Crystal, Case, Functional, Remark, Result
"aqueous cleavage of the Zn-O bond of Zn(OH)(H2O)2-OGa(OH)2(H2O) (a cluster model of an oxide of In, Ga, Zn or Sn, such as IGZO or ITO) by H2O2 (keeping its O-O bond)", "1 M etchant, 3 more waters treated explicitly, bond from the metal to the incoming group forms first", r2SCAN-D4/SMD//B3LYP-D4, "this method missed its lab check; includes the metal's uptake of water; the metal may hold too few waters; forms with a further bridge, which can be much lower, were left out", "Gibbs free energy of the reactant complex relative to the separated reactants at 25 °C -12.9 kJ/mol; Gibbs free energy of the first transition state (Zn-O bond formation and 2 H transfers) relative to the separated reactants at 25 °C -6.6 kJ/mol; ΔG of the intermediate vs. separated reactants (bond intact, new ligand other than H2O on the metal, 25 °C) -14.7 kJ/mol; ΔG_TS2 relative to the free reactants (Zn-O breaking, T = 25 °C) 1.3 kJ/mol; G(product complex) − G(separated reactants) at 25 °C -0.4 kJ/mol"
"aqueous cleavage of the Si-O bond of Si(OH)-O at a corner of the prism Si6O9, on the edge between its two triangles, whose other corners bear H (a cluster model of SiO2) by HF2⁻", "3 extra explicit H2O, [etchant] = 1 M, associative pathway", PBE0-D3(BJ)/SMD//B3LYP-D4, this method missed its lab check, "Gibbs free energy of the reactant complex relative to the separated reactants at 25 °C 13.8 kJ/mol; Gibbs free energy of the first transition state (Si-F bond formation) relative to the separated reactants at 25 °C 45.0 kJ/mol; G_rel of the 1st intermediate (adduct, T = 25 °C, referenced to separated reactants) 24.3 kJ/mol; Gibbs free energy ΔG at 25 °C of the second transition state, in which the Si–F bond forms and hydrogen is transferred, referenced to infinitely separated reactants 65.0 kJ/mol; Gibbs energy ΔG of the 2nd intermediate (addition complex) relative to the infinitely separated reactants at 25 °C 57.9 kJ/mol; G(product complex) − G(separated reactants) at 25 °C 8.3 kJ/mol"
"Si(GeH₃)(OH)₂-GeH₃ + HOCl reaction in water (Si–Ge bond oxidation, cluster model of SiGe)", "explicit solvation by 3 extra waters, 1 molar etchant, oxidation in more than one elementary step", LC-ωPBE-D3(BJ)/SMD//B3LYP-D4, this method missed its lab check, "Gibbs free energy of the reactant complex relative to the separated reactants at 25 °C 19.5 kJ/mol; ΔG(separated reactants → intermediate adduct) at 25 °C 78.7 kJ/mol; Gibbs energy of the second transition state relative to the separated reactants (Ge-O forms, Si-Ge breaks and O-Cl breaks, 25 °C) 101.4 kJ/mol; G(product complex) − G(separated reactants) at 25 °C -388.1 kJ/mol"
Si-H bond cleavage in Si(GeH₃)₂(OH)-H (SiGe cluster model) by aqueous HF₂⁻, "3 extra explicit H2O, [etchant] = 1 M, associative pathway", ωB97M-V/SMD//B3LYP-D4, this method missed its lab check, Gibbs free energy of the reactant complex relative to the separated reactants at 25 °C 17.7 kJ/mol; Gibbs free energy of the first transition state (Si-F bond formation) relative to the separated reactants at 25 °C 47.2 kJ/mol; ΔG(separated reactants → intermediate adduct) at 25 °C 33.4 kJ/mol; Gibbs free energy of TS2 (Si–H cleavage and 2 H transfers) relative to the separated reactants at 25 °C 72.7 kJ/mol; G(product complex) − G(separated reactants) at 25 °C -67.2 kJ/mol
Si–N bond cleavage in Si(CH₃)(OH)₂-NHSiH₃ (a cluster model of SiCN) by H₃PO₄ in aqueous solution, "3 extra explicit H2O, [etchant] = 1 M, associative pathway", ωB97M-V/SMD//B3LYP-D4, this method missed its lab check, "Gibbs free energy of the reactant complex relative to the separated reactants at 25 °C 20.7 kJ/mol; Gibbs free energy of the first transition state (Si-O bond formation) relative to the separated reactants at 25 °C 43.7 kJ/mol; ΔG(separated reactants → intermediate adduct) at 25 °C 9.7 kJ/mol; ΔG_TS2 relative to the free reactants (Si-N breaking, T = 25 °C) 11.1 kJ/mol; G(product complex) − G(separated reactants) at 25 °C -34.6 kJ/mol"
"reaction Si(CH₃)₃-OSi(OH)₃ + NH₂O⁻ (aqueous Si–O cleavage, cluster model for silylated oxides or low-k films)", "3 extra explicit H2O, [etchant] = 1 M, associative pathway", PBE0-D3(BJ)/SMD//B3LYP-D4, this method missed its lab check, "Gibbs free energy of the reactant complex relative to the separated reactants at 25 °C -28.3 kJ/mol; Gibbs free energy of the first transition state (Si-O bond formation) relative to the separated reactants at 25 °C 74.0 kJ/mol; ΔG(separated reactants → intermediate adduct) at 25 °C 52.2 kJ/mol; ΔG_TS2 relative to the free reactants (Si-O breaking, T = 25 °C) 68.9 kJ/mol; G(product complex) − G(separated reactants) at 25 °C 10.8 kJ/mol"
oxidation of the Si-Si bond in the silicon cluster model Si(OH)F₂-SiH₃ by H₂O₂ in aqueous solution, "explicit solvation by 3 extra waters, 1 molar etchant, oxidation in more than one elementary step", PBE0-D3(BJ)/SMD//B3LYP-D4, this method missed its lab check, "Gibbs free energy of the reactant complex relative to the separated reactants at 25 °C 21.3 kJ/mol; ΔG(separated reactants → intermediate adduct) at 25 °C 44.5 kJ/mol; free energy of the second transition state (Si–O bond forming, Si–Si and O–O bonds breaking, hydrogen transfer) with respect to the isolated reactants at 25 °C 61.6 kJ/mol; G(product complex) − G(separated reactants) at 25 °C -503.5 kJ/mol"
aqueous cleavage of the Ge-Ge bond of Ge(GeH3)(OH)2-GeH3 (a cluster model of germanium) by HF with acetic acid, "3 extra explicit H2O, [preassociated etchant] = 1 M, associative mechanism", ωB97M-V/SMD//B3LYP-D4, this method missed its lab check, "Gibbs free energy of the reactant complex relative to the separated reactants at 25 °C 13.7 kJ/mol; Gibbs free energy of the first transition state (Ge-F bond formation and 2 H transfers) relative to the separated reactants at 25 °C 54.4 kJ/mol; G_rel of the 1st intermediate (adduct, T = 25 °C, referenced to separated reactants) 7.5 kJ/mol; G(TS2) − G(separated reactants) for Ge–Ge cleavage with H transfer at 25 °C 126.9 kJ/mol; Gibbs free energy of the second intermediate (bond cleaved, new group on the central atom) relative to the separated reactants at 25 °C 120.9 kJ/mol; G_rel of the 3rd TS (2 H transfers, T = 25 °C, separated reactants as reference) 125.8 kJ/mol"
reaction of H₂O₂ with Ge(OH)₂F–OGe(OH)₃ (model compound for GeO₂) in water that cleaves the Ge–O linkage but not the reagent's O–O bond, "3 extra explicit H2O, [etchant] = 1 M, associative pathway", PBE0-D3(BJ)/SMD//B3LYP-D4, this method missed its lab check, "Gibbs free energy of the reactant complex relative to the separated reactants at 25 °C 6.4 kJ/mol; ΔG‡(TS1) vs. separated reactants (Ge–O formation + H transfer, 25 °C) 25.3 kJ/mol; G_rel of the 1st intermediate (adduct, T = 25 °C, referenced to separated reactants) 21.1 kJ/mol; Gibbs energy ΔG of transition state 2 (transfer of hydrogen) relative to the infinitely separated reactants at 25 °C 29.7 kJ/mol; Gibbs energy ΔG of the 2nd intermediate (addition complex) relative to the infinitely separated reactants at 25 °C 32.8 kJ/mol; ΔG(separated reactants → Ge-O cleavage TS3) at 25 °C 39.9 kJ/mol"
"Si-N bond breaking by acid hydrolysis (H₃O⁺ in water, Si3N4 cluster model Si(NH₂)₂F-NHSiH₃)", "2 extra explicit H2O, [etchant] = 1 M, associative pathway", r2SCAN-D4/SMD//B3LYP-D4, this method missed its lab check, "Gibbs free energy of the reactant complex relative to the separated reactants at 25 °C -14.6 kJ/mol; Gibbs free energy of the first transition state (Si-O bond formation) relative to the separated reactants at 25 °C -3.8 kJ/mol; G_rel of the 1st intermediate (adduct, T = 25 °C, referenced to separated reactants) -26.4 kJ/mol; free energy of the second transition state (3 hydrogen transfers) with respect to the isolated reactants at 25 °C -25.6 kJ/mol; Gibbs energy ΔG of the 2nd intermediate (addition complex) relative to the infinitely separated reactants at 25 °C -83.7 kJ/mol; free energy of the Si–O bond-forming transition state TS3 relative to the isolated reactants at 25 °C -59.4 kJ/mol"
aqueous-phase Si–Si bond scission in the Si(OH)₃-SiH₃ cluster model of Si through acid hydrolysis by H₃O⁺, "3 extra explicit H2O, [etchant] = 1 M, associative pathway", ωB97M-V/C-PCM//B3LYP-D4, "this method missed its lab check; probably too high, as the hydronium must stay beside the bond", "Gibbs free energy of the reactant complex relative to the separated reactants at 25 °C 26.7 kJ/mol; ΔG‡(TS1) vs. separated reactants (Si–O formation + H transfer, 25 °C) 86.4 kJ/mol; ΔG(separated reactants → intermediate adduct) at 25 °C 83.5 kJ/mol; G(TS2) − G(separated reactants) for Si–Si breaking with 3 H transfers at 25 °C 158.2 kJ/mol; G(product complex) − G(separated reactants) at 25 °C -68.9 kJ/mol"
"Si-N bond breaking by acid hydrolysis (H₃O⁺ in water, Si3N4 cluster model Si(NHSiH₃)₃-NH₂)", "3 extra explicit H2O, [etchant] = 1 M, associative pathway", PBE0-D3(BJ)/SMD//B3LYP-D4, this method missed its lab check, "Gibbs free energy of the reactant complex relative to the separated reactants at 25 °C -18.4 kJ/mol; Gibbs free energy of the first transition state (Si-O bond formation) relative to the separated reactants at 25 °C 19.0 kJ/mol; ΔG(separated reactants → intermediate adduct) at 25 °C 2.1 kJ/mol; G_rel of transition state 2 (H transfer and Si–N bond rupture, 25 °C, zero at the isolated reactants) 16.5 kJ/mol; G(product complex) − G(separated reactants) at 25 °C -75.2 kJ/mol"
HF₂⁻-induced Si–O bond scission in Si(OSiH₃)(CH₃)₂–OSiH₃ (low-k OSG cluster model) in aqueous solution, "3 extra explicit H2O, [etchant] = 1 M, associative pathway", r2SCAN-D4/SMD//B3LYP-D4, this method missed its lab check, "Gibbs free energy of the reactant complex relative to the separated reactants at 25 °C 29.3 kJ/mol; Gibbs free energy of the first transition state (Si-F bond formation) relative to the separated reactants at 25 °C 75.5 kJ/mol; ΔG(separated reactants → intermediate adduct) at 25 °C 55.8 kJ/mol; G_rel of transition state 2 (H transfer and Si–O bond rupture, 25 °C, zero at the isolated reactants) 67.1 kJ/mol; G(product complex) − G(separated reactants) at 25 °C 28.9 kJ/mol"
the aqueous cleavage of the Hf-O bond of Hf(OH)3-OHf(OH)3 (a cluster model of HfO2) by HF2⁻, "1 further explicit water, etchant at 1 mol/L, a path on which the metal first binds the new group", ωB97M-V/C-PCM//B3LYP-D4, "this method missed its lab check; includes the metal's uptake of water; the metal may hold too few waters; with so few waters the separated reactants lie too high, so the etchant seems too reactive; forms with a further bridge, which can be much lower, were left out", "Gibbs free energy of the reactant complex relative to the separated reactants at 25 °C -19.1 kJ/mol; Gibbs free energy of the first intermediate (bond intact, new non-water ligand on the metal) relative to the separated reactants at 25 °C -105.6 kJ/mol; ΔG_TS2 relative to the free reactants (Hf-F bond forming, T = 25 °C) -86.1 kJ/mol; Gibbs free energy change at 25 °C from the separated reactants to the second intermediate, with the bond intact and a new non-water ligand on the metal center -181.2 kJ/mol; ΔG(separated reactants → H-transfer TS3) at 25 °C -130.5 kJ/mol; ΔG of INT3 vs. separated reactants (bond intact, new ligand other than H2O on the metal, 25 °C) -191.6 kJ/mol"
H₃O⁺-mediated Sn–O bond hydrolysis in Sn(OH)₃–OSn(OH)₃ (SnO₂ cluster model) in aqueous solution, "1 further explicit water, etchant at 1 mol/L, hydrolysis", PBE0-D3(BJ)/SMD//B3LYP-D4, "this method missed its lab check; includes the metal's uptake of water; the metal may hold too few waters; with so few waters the separated reactants lie too high, so the etchant seems too reactive; forms with a further bridge, which can be much lower, were left out", Gibbs free energy of the reactant complex relative to the separated reactants at 25 °C -40.3 kJ/mol; Gibbs free energy of activation for Sn–O bond cleavage at 25 °C relative to the separated reactants -8.1 kJ/mol; G(product complex) − G(separated reactants) at 25 °C -13.1 kJ/mol
the aqueous cleavage of the Ge-H bond of GeH(SiH3)(OH)-H (a cluster model of SiGe) by OH⁻, "3 further explicit waters, etchant at 1 mol/L, associative path", ωB97M-V/C-PCM//B3LYP-D4, this method missed its lab check, "Gibbs free energy of the reactant complex relative to the separated reactants at 25 °C 9.2 kJ/mol; ΔG‡(TS1) vs. separated reactants (Ge–O formation + H transfer, 25 °C) 36.7 kJ/mol; G_rel of the 1st intermediate (adduct, T = 25 °C, referenced to separated reactants) 25.8 kJ/mol; Gibbs free energy of the second intermediate (bond cleaved, new group on the central atom) relative to the separated reactants at 25 °C 82.8 kJ/mol; ΔG(separated reactants → H-transfer TS3) at 25 °C 83.3 kJ/mol; G(product complex) − G(separated reactants) at 25 °C 7.2 kJ/mol"
Ge–S bond cleavage in GeH₂(OH)-SGeH₃ (a cluster model of GeS₂) by H₃PO₄ in aqueous solution, "3 additional explicit water molecules, 1 M etchant, direct pathway without adduct formation", ωB97M-V/C-PCM//B3LYP-D4, this method missed its lab check, "Gibbs free energy of the reactant complex relative to the separated reactants at 25 °C 25.7 kJ/mol; Gibbs energy of activation Δ‡G with respect to the separate reactants (Ge-O forms as Ge-S breaks, transfer of 2 H, T = 25 °C) 82.5 kJ/mol; G(product complex) − G(separated reactants) at 25 °C 32.6 kJ/mol"
cleavage of the Si–Si bond in the Si cluster model SiH₂(OH)-SiH₃ by aqueous HF₂⁻, "3 extra explicit H2O, [etchant] = 1 M, associative pathway", ωB97M-V/SMD//B3LYP-D4, this method missed its lab check, "Gibbs free energy of the reactant complex relative to the separated reactants at 25 °C 20.1 kJ/mol; Gibbs free energy of the first transition state (Si-F bond formation) relative to the separated reactants at 25 °C 52.3 kJ/mol; G_rel of the 1st intermediate (adduct, T = 25 °C, referenced to separated reactants) 31.0 kJ/mol; Gibbs free energy of TS2 (Si–Si bond cleavage) relative to the separated reactants at 25 °C 60.1 kJ/mol; Gibbs free energy of the second intermediate (bond cleaved, new group on the central atom) relative to the separated reactants at 25 °C 50.8 kJ/mol; ΔG(separated reactants → H-transfer TS3) at 25 °C 53.4 kJ/mol"
H₃O⁺-mediated Zr–O bond hydrolysis in ZrF₃–OZr(OH)₃ (ZrO₂ cluster model) in aqueous solution, "with 3 extra water molecules treated explicitly, 1 mol L⁻¹ etchant, via hydrolysis", LC-ωPBE-D3(BJ)/SMD//B3LYP-D4, "this method missed its lab check; includes the metal's uptake of water; the metal may hold too few waters; forms with a further bridge, which can be much lower, were left out", Gibbs free energy of the reactant complex relative to the separated reactants at 25 °C -112.5 kJ/mol; Gibbs free energy of activation for Zr–O bond cleavage at 25 °C relative to the separated reactants -60.7 kJ/mol; G(product complex) − G(separated reactants) at 25 °C -83.3 kJ/mol
Si-H oxidation in SiH(GeH₃)F-H (SiGe model cluster) by CH3COOOH(aq), "explicit solvation by 3 extra waters, 1 molar etchant, oxidation in more than one elementary step", ωB97M-V/C-PCM//B3LYP-D4, this method missed its lab check, "Gibbs free energy of the reactant complex relative to the separated reactants at 25 °C 27.4 kJ/mol; ΔG‡(TS1) vs. separated reactants (Si–O formation + H transfer, 25 °C) 45.6 kJ/mol; ΔG(separated reactants → intermediate adduct) at 25 °C 50.8 kJ/mol; G(TS2) − G(separated reactants) for H–O bond making, Si–H and O–O bond breaking and H transfer at 25 °C 97.1 kJ/mol; G(product complex) − G(separated reactants) at 25 °C -421.5 kJ/mol"
V–O bond cleavage in VO(OH)₂-OVO(OH)₂ (a cluster model of V₂O₅) by H₃PO₄ in aqueous solution, "1 M etchant, 3 more waters treated explicitly, bond from the metal to the incoming group forms first", LC-ωPBE-D3(BJ)/SMD//B3LYP-D4, "this method missed its lab check; includes the metal's uptake of water; the metal may hold too few waters; forms with a further bridge, which can be much lower, were left out", "Gibbs free energy of the reactant complex relative to the separated reactants at 25 °C 32.6 kJ/mol; Gibbs free energy of the first transition state (V-O bond formation) relative to the separated reactants at 25 °C 40.0 kJ/mol; Gibbs free energy of the first intermediate (bond intact, new non-water ligand on the metal) relative to the separated reactants at 25 °C -0.8 kJ/mol; Gibbs free energy change at 25 °C from the separated reactants to the second intermediate, with the bond intact and a new non-water ligand on the metal center 33.6 kJ/mol; ΔG(separated reactants → V-O cleavage TS3) at 25 °C 44.8 kJ/mol; G(product complex) − G(separated reactants) at 25 °C 27.5 kJ/mol"
the aqueous cleavage of the Si-Si bond of Si(GeH3)2(OH)-SiH3 (a cluster model of SiGe) by water, "3 further explicit waters, in pure water, direct path with no adduct", ωB97M-V/SMD//B3LYP-D4, this method missed its lab check, Gibbs free energy of the reactant complex relative to the separated reactants at 25 °C 14.1 kJ/mol; G_TS1 − ΣG(isolated reactants) at 25 °C (forming Si–O and breaking Si–Si with H transfer) 104.8 kJ/mol; Gibbs energy with respect to the infinitely separated reactants of the intermediate with the bond cleaved and a new group attached to the centre at 25 °C 94.3 kJ/mol; Gibbs energy ΔG of transition state 2 (transfer of hydrogen) relative to the infinitely separated reactants at 25 °C 98.5 kJ/mol; G(product complex) − G(separated reactants) at 25 °C -76.7 kJ/mol
Ge–O bond cleavage in GeCl₃-OGeH₃ (a cluster model of GeO₂) by H₃PO₄ in aqueous solution, "3 extra explicit H2O, [etchant] = 1 M, associative pathway", PBE0-D3(BJ)/SMD//B3LYP-D4, this method missed its lab check, "Gibbs free energy of the reactant complex relative to the separated reactants at 25 °C 30.0 kJ/mol; Gibbs free energy of the first transition state (Ge-O bond formation) relative to the separated reactants at 25 °C 41.8 kJ/mol; G_rel of the 1st intermediate (adduct, T = 25 °C, referenced to separated reactants) 25.0 kJ/mol; free energy of the second transition state (2 hydrogen transfers) with respect to the isolated reactants at 25 °C 41.3 kJ/mol; Gibbs energy ΔG of the 2nd intermediate (addition complex) relative to the infinitely separated reactants at 25 °C 43.9 kJ/mol; ΔG(separated reactants → Ge-O cleavage TS3) at 25 °C 57.4 kJ/mol"
the aqueous cleavage of the Sn-O bond of Sn(OH)3-OSn(OH)3 (a cluster model of SnO2) by two HF, "3 further explicit waters, etchant at 1 mol/L, its parts already together, a path on which the metal first binds the new group", ωB97M-V/SMD//B3LYP-D4, "this method missed its lab check; includes the metal's uptake of water; the metal may hold too few waters; forms with a further bridge, which can be much lower, were left out", "Gibbs free energy of the reactant complex relative to the separated reactants at 25 °C -80.1 kJ/mol; ΔG‡(TS1) vs. separated reactants (Sn–F formation + H transfer, 25 °C) -71.4 kJ/mol; Gibbs free energy of the first intermediate (bond intact, new non-water ligand on the metal) relative to the separated reactants at 25 °C -134.5 kJ/mol; Gibbs free energy ΔG at 25 °C of the second transition state, in which the Sn–F bond forms and hydrogen is transferred, referenced to infinitely separated reactants -93.1 kJ/mol; Gibbs free energy change at 25 °C from the separated reactants to the second intermediate, with the bond intact and a new non-water ligand on the metal center -161.7 kJ/mol; ΔG(separated reactants → Sn-O cleavage TS3) at 25 °C -98.2 kJ/mol"